compound & space group & case & method & remark & result \\
\hline
SrBi2ZrO6 & R3 & - & r2SCAN & - & cell volume per atom 15.8 Å^3/atom \\
trigonal InGa2AlP4 & P3m1 & Sn-on-In substitution (Sn(In)), 1 in 4 & GAM & - & substitution energy 1.07 eV \\
triclinic SrPd2Bi2 & P-1 & neutral Pd interstitial (Pd(i)), 30-atom cell, from the pure elements & rev-vdW-DF2 & doubtful: it includes the strain energy of another functional's geometry & formation enthalpy 0.27 eV \\
tetragonal BaSr2Zn & P4/mmm & (110) surface, 5.6 Å film & r2SCAN & - & mean nearest-neighbour distance 3.471 Å; height difference between the highest and lowest nuclei in the film 3.282 Å; separation of the closest pair of atoms 3.181 Å \\
monoclinic MoReS4 & Pm & isolated sheet, 1 layer & HSEsol & - & calculated Eg 0.97 eV \\
monoclinic Ni5Al2Ge & C2/m & Zn-on-Al substitution (Zn(Al)), 1 in 8 & PBEsol & doubtful: the average over energy may be far from the value at the Fermi level itself, and can even change the other way & density of electronic states g(E) within roughly 0.4 eV on either side of the Fermi level 0.588 states/eV per atom \\
triclinic NiSeS5F2 & P1 & - & r²SCAN+rVV10 & - & electron effective mass 1.29 mₑ \\
hexagonal Ti2PtAl3 & P6_3/mmc & - & PBEsol & - & transverse sound velocity vt of the polycrystalline aggregate 3.699 km/s; Debye temperature from elastic wave velocities 491.0 K \\
tetragonal TiTaNb2N4 & P4mm & neutral Ti vacancy (V(Ti)), 32-atom cell & r2SCAN & - & density of electronic states g(E) within roughly 0.4 eV on either side of the Fermi level 0.369 states/eV per atom \\
monoclinic Y4SiPTe2 & P2/m & - & BEEF-vdW & - & density of electronic states g(E) within roughly 0.4 eV on either side of the Fermi level 0.295 states/eV per atom \\
trigonal TiSnPtSe6 & P312 & - & r²SCAN+rVV10 & - & length of lattice vector a 6.396 Å; c 6.153 Å; ρ 6.365 g/cm^3; mean nearest-neighbour distance 2.550 Å; mean layer spacing 6.153 Å \\
tetragonal SrPdRhGe2 & P4/nmm & neutral Ge antisite on the Pd site (Ge(Pd)), 30-atom cell, from the pure elements & PET-OMat-S (machine-learned potential) & - & formation enthalpy 0.77 eV \\
monoclinic Ta2WTe3S3 & Cm & - & LDA & - & calculated Eg 0.00 eV \\
RuRh3 & I4/mmm & - & vdW-DF3-opt2 & - & density of electronic states g(E) within roughly 0.2 eV on either side of the Fermi level 1.175 states/eV per atom \\
monoclinic ZrTa8Nb2 & C2/m & (001) surface, 7.1 Å film & r2SCAN & - & mean nearest-neighbour distance 2.757 Å; height difference between the highest and lowest nuclei in the film 6.080 Å; separation of the closest pair of atoms 2.718 Å \\
NbRu2Al & Fm-3m & Mo substituting for Nb, 1 in 8 & r2SCAN & - & length of lattice vector a 6.143 Å; average nearest-neighbor distance at the 8-coordinate dopant site 2.638 Å; change in cell volume per atom -0.557 % \\
Nb2SbO7F & Cmmm & - & r2SCAN & - & E_f -2.59 eV per atom \\
HfNi4Al3 & R-3m & - & HSE12s & - & density of electronic states g(E) within roughly 0.4 eV on either side of the Fermi level 0.380 states/eV per atom \\
hexagonal Ti4GaAlN2 & P-6m2 & neutral Ti vacancy (V(Ti)) (site 1 of 2), 32-atom cell & r2SCAN & - & average outward displacement of the defect's nearest neighbors 0.083 Å; maximum displacement of a host atom from its unrelaxed position 0.083 Å \\
hexagonal NbCu2 & P6/mmm & (11-20) surface, 8.5 Å film & optB86b-vdW & - & density of electronic states g(E) within roughly 0.2 eV on either side of the Fermi level 0.906 states/eV per atom \\
In5GeSe2S2 & C2/m & - & PET-OMat-S (machine-learned potential) & - & VRH shear modulus G 21.12 GPa; isotropic Young's modulus in the Voigt–Reuss–Hill (VRH) scheme 53.87 GPa; maximum zone-centre phonon frequency ω_max of the modelled cell 187.0 1/cm; Poisson's ratio (Hill) 0.275; polycrystalline longitudinal sound velocity 3.387 km/s; transverse sound velocity vt of the polycrystalline aggregate 1.887 km/s \\
trigonal MgSb4Te7 & P-3m1 & neutral Mg vacancy (V(Mg)), 48-atom cell, from the pure elements & PBEsol+D3(BJ) & doubtful: it includes the strain energy of another functional's geometry & formation enthalpy 2.47 eV \\
orthorhombic CaInClBr2 & Cmcm & (110) surface, 12.2 Å film & HISS & - & calculated Eg^dir 3.983 eV \\
orthorhombic Ag3SbTe4 & Pmn2_1 & Si-on-Sb substitution (Si(Sb)), 1 in 4 & BEEF-vdW & doubtful: it includes the strain energy of another functional's geometry & substitution energy -0.23 eV \\